First-principles data

Crystal  Symmetry  Functional  Modulus of rigidity (G) [GPa]  Modulus of elasticity [GPa]
tetragonal HfTaCN  P4/mmm  r²SCAN  197  486
Zr2Si  I4/mcm  GGA-PBEsol  93  226
monoclinic ordered Zr₀.₅Ti₀.₅Te₂  P2/m  r²SCAN+D4  18  44
triclinic Li₄Cr₂Ti₃V₃O₁₆  P1  r²SCAN+U  73  185
monoclinic SmY₁₅O₂₄  C2  r²SCAN  65  171
orthorhombic BaPbGeO₄  P2₁2₁2₁  r²SCAN  28  71
Heusler YPd2Pb  Fm-3m  r²SCAN  25  68
orthorhombic Ba₃VO₆  Cmc2₁  r²SCAN  19  50